[r2SCAN+U] NaFeTi3O8 (Cm): effective electron mass in the b direction = 6.5 m_0, electron m* at 9° relative to the c axis = 12 m_0, m_n* at 9° to the bc-plane normal = 14 m_0
[r2SCAN+U] MgO8V4 (C2): effective electron mass in the b direction = 3.2 m_0, m_e* at 4° from a = 4.1 m_0, electron effective mass at 4° from c* = 48 m_0
[r2SCAN] GdHPo (P-6m2): in-plane electron effective mass m*_ab = 3.5 m_0, m_e*[001] = 1.4 m_0
[r2SCAN] Ac2HNTe (I-4m2): in-plane electron effective mass m*_ab = 0.53 m_0, m_e*[001] = 0.81 m_0